Calculated properties

LuHf2TaO8 (space group Fmm2, No. 42) was studied in r²SCAN, where its ρ equals 10.14 g/cm³, its energy relative to the most stable decomposition products equals 44 meV atom⁻¹ and its cohesive energy of the solid equals 7.60 eV per atom.
Within PBE, KAgSe (space group I4/mmm, No. 139) is found to have a ρ of 3.19 g/cm³, an energy relative to the most stable decomposition products of 24 meV atom⁻¹ and a cohesive energy of the solid of 2.69 eV per atom. Measurements on KAgSe (PbFCl type, P4/nmm) find a density of 4.84 g/cm³ (X-ray density, X-ray diffraction).
KTeO2F (space group Cm, No. 8) was studied in r²SCAN, where its ρ equals 3.78 g/cm³, its energy relative to the most stable decomposition products equals 119 meV atom⁻¹ and its cohesive energy of the solid equals 3.65 eV per atom.
Within PBE, Li2BaSn (space group Pmmn) is found to have a ρ of 3.92 g/cm³, an energy relative to the most stable decomposition products of -31 meV atom⁻¹, a cohesive energy of the solid of 2.55 eV per atom and a DOS at the Fermi level of 0.11 per eV per atom.
Within r²SCAN, Zn2NI (space group Pnma) is found to have a ρ of 5.69 g/cm³, an energy relative to the most stable decomposition products of -57 meV atom⁻¹ and a cohesive energy of the solid of 2.59 eV per atom.
Within r²SCAN, Cs4RaU3O12 (space group Fmm2) is found to have a ρ of 6.55 g/cm³, an energy relative to the most stable decomposition products of 52 meV atom⁻¹ and a cohesive energy of the solid of 5.69 eV per atom.
CdCN2 (space group R-3m) was studied in r2SCAN+rVV10, where its ρ equals 4.86 g/cm³, its energy relative to the most stable decomposition products equals -27 meV atom⁻¹ and its cohesive energy of the solid equals 4.71 eV per atom.
Within r²SCAN, Ti5Ni3 (space group I4/mcm, No. 140) is found to have a ρ of 6.02 g/cm³, an energy relative to the most stable decomposition products of 50 meV atom⁻¹, a cohesive energy of the solid of 4.93 eV per atom and a DOS at the Fermi level of 1.27 per eV per atom.